{"compound": "MgZn4S4Se", "space_group": "R3m", "system": "+0.75% biaxial strain in the (10-10) plane", "method": "DFT-PBEsol", "calculated band-gap energy [eV]": 1.51}
{"compound": "Li2PBiO6", "space_group": "R3", "method": "r²SCAN+rVV10", "calculated band-gap energy [eV]": 1.97}
{"compound": "Sr2HfMnO6", "space_group": "P4/mmm", "system": "started as P4/mmm", "method": "DFT-PBEsol", "remark": "not the ground state", "lattice parameter a [Å]": 4.005, "lattice parameter c [Å]": 7.821, "mass per unit volume [g/cc]": 6.682, "nearest-neighbor distance averaged over all atoms [Å]": 2.093, "d_min(Mn–any atom) [Å]": 1.837}
{"compound": "NbMo3N4", "space_group": "P-6m2", "system": "+1% biaxial strain in the (10-10) plane", "method": "DFT-PBEsol", "mean atomic volume [Å^3/atom]": 10.2}
{"compound": "Ti2CSi", "space_group": "R-3m", "method": "PET-MAD-S 1.6 (machine-learned potential)", "remark": "without LO-TO splitting", "top zone-centre optical mode [cm⁻¹]": 621}
{"compound": "Co2OS", "space_group": "P-6m2", "method": "DFT-r2SCAN", "calculated band-gap energy [eV]": 0.00}
{"compound": "ZnIn", "space_group": "Pmma", "system": "on the lattice of MgZn", "method": "CHGNet 0.3.0 (machine-learned potential)", "remark": "without LO-TO splitting", "top zone-centre optical mode [cm⁻¹]": 148}
{"compound": "Sc3Ga2N5", "space_group": "R-3m", "method": "PET-OMat-S+D3(BJ) (machine-learned potential)", "mean atomic volume [Å^3/atom]": 10.6}
{"compound": "WMoSe4", "system": "sheet", "method": "DFT-PBEsol", "calculated band-gap energy [eV]": 1.47}
{"compound": "R-Nb2O5", "method": "DFT (LDA)", "heat of formation [eV per atom]": -2.93, "expt.": "Nb2O5 (phase not stated): formation enthalpy -463.2 kcal/mol (298 K)"}
{"compound": "PbHgSSe", "space_group": "Pmm2", "method": "DFT-PBEsol", "remark": "doubtful", "N(E) within ~0.2 eV of EF [states/eV per atom]": 0.099}
{"compound": "Ca2ZnGe3H2", "space_group": "Pm", "method": "PET-OMat-S (machine-learned potential)", "modulus of rigidity (Hill average) [GPa]": 26.19, "Hill-averaged Young's modulus [GPa]": 66.09, "Poisson's ratio from the Hill-averaged bulk and shear moduli": 0.262, "polycrystalline longitudinal sound velocity [km/s]": 4.367, "transverse acoustic velocity vT in polycrystalline form [km/s]": 2.481, "Debye temperature derived from elastic moduli [K]": 314.3}